First-principles data

Bi5SbTe6 in P3m1, neutral Te vacancy (site 3 of 6), 36-atom cell, from the pure elements; PBEsol+D3(BJ) (remark: doubtful: it includes the strain energy of another functional's geometry); formation energy E$_{f}$: 2.27 eV
GaTlSSe, point defect V$_{\mathrm{Se}}^{0}$ in a sheet, simulation box of 36 atoms; SCAN (remark: doubtful); ionization energy: 5.75 eV
TiAl in P-6m2, (11-20) surface, 10.1 Å film; PET-OMat-S (machine-learned potential); surface energy: 1.48 J/m2
hafnium titanium carbide Hf$_{4}$TiC$_{5}$ in C2/m, monoclinic, point defect Mn$_{\mathrm{Hf}}$ (site 2 of 2), on 1 of 12 sublattice sites; DFT (r2SCAN); near-E$_{F}$ spin polarization: 1.59 %
Bi2O2Te in I4/mmm, (101) surface, 11.5 Å film; DFT (r2SCAN); ionization energy: 4.14 eV
Ge$_{3}$Si$_{11}$ in Cm, monoclinic, point defect V$_{\mathrm{Si}}^{0}$ (site 10 of 11), 56-atom cell, Ge-rich growth conditions; PET-OMat-S (machine-learned potential); formation energy E$_{f}$: 3.37 eV
cadmium mercury zinc sulfide CdHgZn$_{2}$S$_{4}$ in P3m1, trigonal; Stillinger-Weber (force field); second-order elastic constant C$_{44}$: 26.29 GPa; Voigt-Reuss-Hill Poisson ratio ν$_{VRH}$: 0.326; longitudinal acoustic velocity (polycrystalline average): 4.861 km s⁻¹; S-wave velocity of the polycrystalline material: 2.471 km s⁻¹; elastic-constant Debye temperature T$_{D}$: 293.2 K
In-Ag compound InAg in P4/mmm, tetragonal; DFT (PBE); average volume per atom: 21.3 Å^3/atom
tin platinum selenide Sn$_{2}$PtSe$_{6}$ in P$\bar{3}$m1, trigonal, point defect Al$_{\mathrm{Sn}}$, on 1 of 8 sublattice sites; PBE+D3(BJ); unit cell dimension a: 3.814 Å; lattice constant c: 16.39 Å; avg. dopant–NN distance (6 neighbors): 2.598 Å; relative change in volume per atom: -2.352 %
Co-Ag compound CoAg in P$\bar{6}$m2, hexagonal; RPBE; theoretical energy gap: 0.00 eV
SnGe3 in R3m, (11-20) surface, 8.3 Å film, hydrogen-capped; DFT (PBEsol); CBM depth below vacuum: 3.72 eV
NbV3O8 in Cmmm; DFT (PBEsol); DOS within ~0.4 eV of E$_{F}$: 0.443 states/eV per atom; near-E$_{F}$ spin polarization: 81.22 %; largest on-site spin moment: 1.318 μB